An H atom (neighbours Zn at 1.63 Å (which has 3 O), Zn at 1.86 Å (5 O), In at 2.01 Å (5 O), Zn at 2.16 Å (4 O); nearest O at 2.38 and 2.41 Å) at interstitial H (charge -1; as H on metal; nearest metals Zn at 1.6 Å, Zn at 1.9 Å, In at 2.0 Å, Zn at 2.2 Å and In at 3.4 Å) in non-crystalline In–Ga–Zn oxide with [In]:[Ga]:[Zn] = 5:1:6 was studied in HSE06 on r2SCAN geometries (remark: such values missed their lab check, which had only other elements; a learned potential made the glass; usually not the lowest form at this charge), where its quadrupole coupling C_Q of ²H equals 0.039 MHz and its field-gradient asymmetry η equals 0.54.